Computed values

At the LAK on r²SCAN geometries level, an O atom (bonded to 1 In, 1 Ga and 1 Zn; 2.70 Å from the defect) at an O vacancy holding one H (charge +1; as H on metal; the missing O was bonded to 1 In, 2 Ga and 1 Zn; nearest metals Ga at 1.8 Å, Zn at 2.1 Å, In at 2.3 Å, Ga at 2.3 Å and Ga at 3.4 Å) in amorphous InGaZnO4 (remark: such values missed their lab check; a learned potential made the glass; the sign means little, as η is near 1) shows a NQCC C_Q for ¹⁷O of 3.86 MHz.